With r²SCAN with spin–orbit coupling, we obtain for SnLi2K2Te4 (No. 42) a valence spin splitting of 32 meV, a conduction spin splitting of 0.00 meV and a conduction spin splitting coefficient α of 0.14 eV Å.
With r²SCAN with spin–orbit coupling, we obtain for TaSnF7 (No. 11) a valence spin splitting of 0.00 meV, a valence spin splitting coefficient α of 0.00 eV Å, a conduction spin splitting of 0.00 meV and a conduction spin splitting coefficient α of 0.00 eV Å.
With r²SCAN with spin–orbit coupling, we obtain for yavapaiite-type BaGeP2O8 a valence spin splitting of 0.00 meV, a valence spin splitting coefficient α of 0.00 eV Å, a conduction spin splitting of 0.00 meV and a conduction spin splitting coefficient α of 0.00 eV Å.
With r²SCAN with spin–orbit coupling, we obtain for AlKCs2As2 (No. 72) a valence spin splitting of 0.00 meV, a valence spin splitting coefficient α of 0.00 eV Å, a conduction spin splitting of 0.00 meV and a conduction spin splitting coefficient α of 0.00 eV Å.